1. monoclinic HfO2 (P21/c), W on Hf's site next to a vacancy of O, charge +2, spin 1, on the O site with 3 Hf at a mean 2.08 Å, about C1 symmetry, nucleus: O with 1 W at 2.00 Å and 2 Hf at 2.12 to 2.14 Å, 2.0 Å from the atom with the most spin: r2SCAN on HSE06 geometries (remark: the sign means little, as η is near 1) ¹⁷O quadrupole coupling constant 2.84 MHz